{"formula": "CoI2 on Si-terminated CoSi2(111)", "xc": "rev-vdW-DF2", "shortest Co-Si distance (adsorbate Co, surface Si) [angstrom]": 2.30, "shortest Co(adsorbate)–Co(surface) bond length [angstrom]": 2.48, "shortest I-Co distance (adsorbate I, surface Co) [angstrom]": 2.69, "shortest I-Si distance (adsorbate I, surface Si) [angstrom]": 2.70, "longest cobalt-iodine bond length in the adsorbate [angstrom]": 2.71}